At the r2SCAN meta-GGA level, the (100) surface of AlIr2ZrCa in I-4m2 (6.3 Å thin film) shows a mean distance to the nearest neighbour of 2.638 Å, a distance between the film's outermost nuclei of 4.283 Å and a shortest distance between two atoms of 2.489 Å.
According to DFT (PBEsol), the (0001) surface of AmCl3 in P63/m (4.1 Å film) has a mean distance to the nearest neighbour of 2.707 Å, a distance between the film's outermost nuclei of 2.938 Å and a shortest distance between two atoms of 2.707 Å.
According to r2SCAN meta-GGA, the (110) surface of Al5CuPtCo in P4mm (10.0 Å thin film) has a mean distance to the nearest neighbour of 2.553 Å, a distance between the film's outermost nuclei of 8.397 Å and a shortest distance between two atoms of 2.418 Å.
At the r2SCAN meta-GGA level, the (110) surface of Cr2Co in I4/mmm (8.5 Å film) shows a mean distance to the nearest neighbour of 2.360 Å, a distance between the film's outermost nuclei of 6.801 Å and a shortest distance between two atoms of 2.321 Å.
At the r2SCAN meta-GGA level, the (0001) surface of Al4Rh3 in R-3m (20.2 Å thin film) shows a mean distance to the nearest neighbour of 2.508 Å, a distance between the film's outermost nuclei of 18.42 Å and a shortest distance between two atoms of 2.480 Å.
At the HSE06 hybrid DFT level, the (010) surface of TiBaO3 in C2/c (10.8 Å thin film) shows a mean distance to the nearest neighbour of 1.941 Å, a distance between the film's outermost nuclei of 10.07 Å and a shortest distance between two atoms of 1.707 Å.
According to HSE06 hybrid DFT, the (11-20) surface of BaSnO3 in R-3 (8.5 Å film) has a mean distance to the nearest neighbour of 2.123 Å, a distance between the film's outermost nuclei of 7.877 Å and a shortest distance between two atoms of 1.950 Å.
At the rev-vdW-DF2 level, a freestanding sheet of ReWO6 in Amm2 (1-layer) shows a mean distance to the nearest neighbour of 1.817 Å, a height between the outermost atoms of 6.323 Å, a lattice constant a of 3.753 Å and a lattice constant b of 3.784 Å.
At the r2SCAN meta-GGA level, the (110) surface of Cr2Hf3N5 in I4/mmm (8.8 Å thin film) shows a mean distance to the nearest neighbour of 2.115 Å, a distance between the film's outermost nuclei of 6.818 Å and a shortest distance between two atoms of 2.069 Å.
According to r2SCAN meta-GGA, the (100) surface of Co3Fe5 in I4/mmm (5.9 Å thin film) has a mean distance to the nearest neighbour of 2.422 Å, a distance between the film's outermost nuclei of 4.243 Å and a shortest distance between two atoms of 2.392 Å.
At the r2SCAN meta-GGA level, the (100) surface of Zr2Ge in I4/mmm (7.8 Å thin film) shows a mean distance to the nearest neighbour of 2.794 Å, a distance between the film's outermost nuclei of 6.471 Å and a shortest distance between two atoms of 2.720 Å.
According to r2SCAN meta-GGA, the (11-20) surface of NiAuSn6 in R-3 (12.7 Å film) has a mean distance to the nearest neighbour of 2.621 Å, a distance between the film's outermost nuclei of 11.78 Å and a shortest distance between two atoms of 2.489 Å.
According to DFT (PBEsol), the (100) surface of PuCu2Si2 in I4/mmm (3.9 Å film) (remark: not the ground state) has a mean distance to the nearest neighbour of 2.451 Å, a distance between the film's outermost nuclei of 2.142 Å and a shortest distance between two atoms of 2.326 Å.
At the r2SCAN meta-GGA level, the (001) surface of Mg4CuGa in C2/c (9.5 Å film) shows a mean distance to the nearest neighbour of 2.635 Å, a distance between the film's outermost nuclei of 8.645 Å and a shortest distance between two atoms of 2.451 Å.
According to r2SCAN meta-GGA, the (11-20) surface of NiAs-type ScTe (18.2 Å thin film) has a mean distance to the nearest neighbour of 2.906 Å, a distance between the film's outermost nuclei of 17.05 Å and a shortest distance between two atoms of 2.813 Å.
According to r2SCAN meta-GGA, the (110) surface of Sc4RhGa3 in P4/mmm (4.7 Å film) has a mean distance to the nearest neighbour of 2.770 Å, a distance between the film's outermost nuclei of 2.670 Å and a shortest distance between two atoms of 2.605 Å.